Computed values

Formula & Space group & Case & Theory & Result \\
\hline
NbVReMoB4 & Cm & 1 + 1 superlattice & r2SCAN-L & density of electronic states g(E) within roughly 0.4 eV on either side of the Fermi level 0.447 states/eV per atom \\
Pt2AgIn & P4/mmm & - & PBEsol & density of electronic states g(E) within roughly 0.4 eV on either side of the Fermi level 0.276 states/eV per atom \\
Zr$_2$NbVC$_2$N$_2$ & #10 & 2 + 2 superlattice & r2SCAN & density of electronic states g(E) within roughly 0.4 eV on either side of the Fermi level 0.395 states/eV per atom \\
CrFeNi8 & P4/m & 1 + 1 superlattice & MS0 & density of electronic states g(E) within roughly 0.4 eV on either side of the Fermi level 0.882 states/eV per atom; spin polarisation in the vicinity of the Fermi level -30.06 %; maximum atom-resolved spin moment 3.050 μ_B \\